With r2SCAN meta-GGA, we obtain for a (10-10)-oriented surface of Nb3CN2 (space group #189) (13.3 Å thick film) a density of states within about 0.2 eV of the Fermi level of 0.524 states/eV per atom.
Calculations on Sc4RhPd2Ag (space group R-3m) with DFT (PBEsol) yield a lowest optical phonon at the zone centre (negative if imaginary) of 72.63 cm⁻¹.
With PET-MAD-S 1.6 (machine-learned potential), we obtain for AgTeCl5F (space group #107) a volume of 30.2 Å³ per atom.
Calculations on Sn2Ge2Si3 (space group #8) with HSE06 hybrid DFT (remark: doubtful: the run may have ended in a false, metastable or unconverged electronic or spin state) yield a calculated gap between filled and empty levels of 0.131 eV.
With r2SCAN+rVV10, we obtain for a nickel-on-gold substitution (Ni(Au)) in BaMg2Au2 (space group #139) (substituted fraction x = 1/10) a substitution energy of 1.74 eV.
With HSEsol, we obtain for a (100)-oriented surface of Fe4Pd4Ni (space group #139) (8.0 Å thick film) a work function of 4.09 eV.
With LAK, we obtain for a manganese-on-cobalt substitution (Mn(Co)) (site 2 of 2) in Co4Pt5Ni (space group #123) (25% Mn-doped) a density of states within about 0.4 eV of the Fermi level of 0.691 states/eV per atom, a spin polarisation near the Fermi level of -60.13 %, a net spin moment of the cell of 13.3 μB and a largest spin moment on one atom of 4.003 μB.
Calculations on a copper-on-beryllium substitution (Cu(Be)) in Be2Zn2STe3 (space group #115) (substituted fraction x = 1/8) with HSE06 hybrid DFT (remark: doubtful: it includes the strain energy of another functional's geometry) yield a substitution energy of 1.11 eV.
With r2SCAN meta-GGA, we obtain for an erbium-on-strontium substitution (Er(Sr)) in layered perovskite strontium orthotitanate (substituted fraction x = 1/10) a calculated gap between filled and empty levels of 0.000 eV.
With HSE06+D3(BJ), we obtain for a molybdenum-on-tantalum substitution (Mo(Ta)) in HfTaSe (space group #129) (substituted fraction x = 1/8) a density of states within about 0.4 eV of the Fermi level of 0.377 states/eV per atom.
Calculations on SnPt3S2Se6 (space group Pm) with HSE06+D3 yield a lattice constant a of 8.435 Å, a lattice constant b of 3.680 Å, a lattice constant c of 8.673 Å, a density of 7.699 g/cm³, a mean distance to the nearest neighbour of 2.464 Å and a β of the conventional cell of 95.81 °.
Calculations on an aluminum-on-gallium substitution (Al(Ga)) (site 5 of 8) in Ga8P2As5Sb (space group #6) (substituted fraction x = 1/16) with r2SCAN meta-GGA yield a substitution energy of -0.34 eV.
With r2SCAN meta-GGA, we obtain for a neutral Au vacancy (7-fold site) in Mg4Au3Bi (space group R-3m) (32-atom cell, from the pure elements) a formation energy of 0.80 eV.
Calculations on orthorhombic SrCuO2 with HSEsol yield a density of states within about 0.4 eV of the Fermi level of 0.126 states/eV per atom.
With DFT (PBEsol), we obtain for MgZrPtPd (space group #216) an elastic constant C44 of 60.01 GPa, a Poisson's ratio (Hill average) of 0.381, a longitudinal speed of sound in a polycrystal of 4.450 km/s, a transverse speed of sound in a polycrystal of 1.952 km/s and an elastic Debye temperature of 255.4 K.
Calculations on Hf3Ti5Co4Au4 (space group #8) with DFT (PBEsol) yield a volume of 15.7 Å³ per atom.
With r2SCAN meta-GGA, we obtain for a (001)-oriented surface of SrZnGa2 (space group #63) (6.7 Å thick film) (remark: doubtful) a density of states within about 0.2 eV of the Fermi level of 0.374 states/eV per atom.
Calculations on a sheet of HfZrS2Se2 (space group P21/m) (1 layer) with HISS yield an electron affinity of 5.01 eV.
With HSE06 hybrid DFT, we obtain for a (0001)-oriented surface of Ru2Rh (space group #164) (12.8 Å thick film) a calculated band gap of 0.00 eV.
Calculations on Lu3ScNb4Si4 (space group I4mm) with r2SCAN meta-GGA yield a formation energy of -0.69 eV per atom.
Calculations on a germanium-on-aluminum substitution (Ge(Al)) (site 1 of 3) in GaAl5N5P (space group #146) (substituted fraction x = 1/10) with DFT (PBEsol) yield a substitution energy of 3.52 eV.
Calculations on a bismuth-on-platinum substitution (Bi(Pt)) in a sheet of HfSnPtS6 (substituted fraction x = 1/4) with DFT (PBEsol) (remark: doubtful) yield a work function of 6.28 eV.
Calculations on a cadmium-on-aluminum substitution (Cd(Al)) in Ga3AlSb4 (space group #6) (substituted fraction x = 1/4) with SevenNet-0 (machine-learned potential) yield a substitution energy of 0.26 eV.
With r2SCAN meta-GGA, we obtain for a zinc-on-chromium substitution (Zn(Cr)) in Cr2Si2O7 (space group #12) (substituted fraction x = 1/6) (remark: not the ground state) a mean distance from the doped site to its 6 nearest neighbours of 2.220 Å and a change in volume per atom of -0.784 %.